Simulation summary

| Crystal | System | Theory | Remark | Indium-115 quadrupolar coupling C_Q [MHz] |
|---|---|---|---|---|
| amorphous oxide with a metal composition of In:Ga:Zn = 5:1:3 | In atom (bonded to 5 O; 2.98 Å from the defect) at interstitial H (charge +1; as a hydroxyl; nearest metals In at 2.5 Å, In at 2.7 Å, Zn at 2.8 Å, In at 2.9 Å and In at 3.0 Å) | LAK on r2SCAN geometries | such values missed their lab check, which had only other elements; a learned potential made the glass | -147 |